First-principles data

CuSbS (Pnma, No. 62), Bi_Sb defect, 1 in 8 by AM05 => theoretical electronic gap between occupied and empty levels 0.037 eV